Calculations on Li2AuSb [F-43m] (+2.4% strain applied along the [111] axis) with revPBE yield a mean density of states in a window of roughly ±0.2 eV centred on E_F of 0.077 states/eV per atom.
With LDA, we obtain for YMgGe [Cmcm] a mean density of states in a window of roughly ±0.2 eV centred on E_F of 0.551 states/eV per atom.
With r2SCAN, we obtain for CuFeOS [P3m1] (remark: not the ground state) a mean density of states in a window of roughly ±0.2 eV centred on E_F of 0.493 states/eV per atom, a mean magnitude of the group velocity on the Fermi surface of 1.996 10⁵ m/s, an electron spin polarization in an energy window around E_F of -46.82 % and a largest local magnetic moment (spin contribution) of 3.515 μB.
With PBEsol, we obtain for a 2D sheet of ZrMoP2Cl2 a mean density of states in a window of roughly ±0.2 eV centred on E_F of 0.729 states/eV per atom and an average in-plane Young's modulus of the sheet of 52.07 N/m.
With rSCAN, we obtain for Fe3In [Pm-3m] a mean density of states in a window of roughly ±0.2 eV centred on E_F of 0.574 states/eV per atom, a mean magnitude of the group velocity on the Fermi surface of 3.879 10⁵ m/s, an electron spin polarization in an energy window around E_F of -36.92 % and a largest local magnetic moment (spin contribution) of 2.694 μB.
With PBE, we obtain for PdCoNi2 [F-43m] a mean density of states in a window of roughly ±0.2 eV centred on E_F of 1.362 states/eV per atom, a mean magnitude of the group velocity on the Fermi surface of 2.167 10⁵ m/s, an electron spin polarization in an energy window around E_F of -79.17 % and a largest local magnetic moment (spin contribution) of 2.078 μB.
Calculations on Zr4Cu4HgGe [Cmmm] (+1% biaxial strain in the (010) plane) with PBE yield a mean density of states in a window of roughly ±0.2 eV centred on E_F of 0.805 states/eV per atom.
With PBE, we obtain for InGaO3 [Pm-3m] (remark: doubtful) a mean density of states in a window of roughly ±0.2 eV centred on E_F of 0.373 states/eV per atom.